Computed values

monoclinic Sn2Bi2Te2S3 (space group Cm) by r2SCAN+SOC (remark: doubtful: the cell and its end members may not have kept one structure) → enthalpy of mixing ΔH_mix from the Cm end members Sn2Bi2Te5 and Sn2Bi2S5 25.80 meV atom⁻¹
Sn2Bi2TeS4 (space group Cm) by LDA → enthalpy of mixing ΔH_mix from the Cm end members Sn2Bi2Te5 and Sn2Bi2S5 -0.754 meV atom⁻¹